Calculated properties

WNb$_{5}$C$_{3}$N$_{3}$ (No. 156) by PET-OMat-S (machine-learned potential) => volume 11.3 Å3/atom
Bi$_{2}$MnCa$_{3}$O$_{9}$ (No. 164) by HSEsol => volume 13.4 Å3/atom